First-principles data

Al2STe2 in Imm2 was studied in DFT (PBEsol), where its hole eff. mass (directional harmonic avg.) equals 0.491 m_e, its G_VRH equals 16.81 GPa, its aggregate Young's modulus Y (VRH) equals 41.15 GPa, its polycrystalline Poisson's ratio ν (Hill average) equals 0.224 and its polycrystalline longitudinal sound velocity equals 3.444 km s⁻¹. LuSbO3 in R3m was studied in optB88-vdW (remark: doubtful), where its hole eff. mass (directional harmonic avg.) equals 1.924 m_e. C2H10N2OSe3W in P21/c was studied in r²SCAN+D3(BJ), where its hole eff. mass (directional harmonic avg.) equals 3.246 m_e. Within r2SCAN meta-GGA, Mg3ZnSe2Te2 in R3m is found to have a hole eff. mass (directional harmonic avg.) of 0.399 m_e. Within AK13, KAuS2O8 in P-1 (remark: doubtful) is found to have a hole eff. mass (directional harmonic avg.) of 4.197 m_e. Within rVV10, Ne in Im-3m ((001) plane strained biaxially by +3%) (remark: doubtful: two programs disagree under rVV10) is found to have a hole eff. mass (directional harmonic avg.) of 5.336 m_e. ordered Ga0.2Al0.8P in I-4m2 was studied in DFT (PBEsol), where its hole eff. mass (directional harmonic avg.) equals 0.318 m_e, its G_VRH equals 47.08 GPa, its aggregate Young's modulus Y (VRH) equals 119.6 GPa, its stiffness matrix element C11 equals 158.5 GPa and its stiffness matrix element C12 equals 35.94 GPa. Zn7MgSe7Te in P3m1 was studied in DFT (PBEsol), where its hole eff. mass (directional harmonic avg.) equals 0.291 m_e. NaAgI6 in P-1 ((001)-plane biaxial strain: +1.5%, cell clamped out of plane) was studied in HSE06 hybrid DFT (remark: doubtful), where its hole eff. mass (directional harmonic avg.) equals 0.994 m_e. Within r2SCAN meta-GGA, Pb4Mg2Se5Te in P-3m1 (+1.2% biaxial strain in the (11-20) plane) is found to have a hole eff. mass (directional harmonic avg.) of 0.184 m_e, a total energy per atom referenced to zero strain of 2.246 meV atom⁻¹ and an average in-plane stress (tensile positive) of 1.074 GPa. BaCaZr2O6 in Amm2 (with the lattice vectors of BaCaTi2O6) was studied in DFT (PBEsol) (remark: doubtful), where its hole eff. mass (directional harmonic avg.) equals 0.723 m_e. TlGaF6 in R-3 was studied in DFT (PBEsol) (remark: doubtful), where its hole eff. mass (directional harmonic avg.) equals 2.818 m_e.